crystal  space group  case  method  remark  result  observed
KNa2Sb(110) slab  Fm-3m  5.4 Å film  HISS  -  E_vac − E_CBM 1.9 eV  KNa2Sb (cubic, Fm-3m): electron affinity = 1 eV (p-type)
SC16 gallium monoarsenide  -  N substituting for As, 1 in 16  r²SCAN  -  calculated energy gap between occupied and unoccupied states 0.000 eV  -
SrRu2GeAs  I4mm  (100) surface, 6.3 Å film  MS-PBEl  doubtful: it includes the strain energy of another functional's geometry  surface energy per unit area 1.6 J/m2  -
Hf5Mn4Ga(110) slab  P4/mmm  6.7 Å film  HSE  -  electronic DOS in a window of about ±0.2 eV centered on the Fermi energy 0.577 states/eV per atom; spin polarization near the Fermi level -25.70 %; largest single-site spin moment (m_max) 3.952 μ_B  -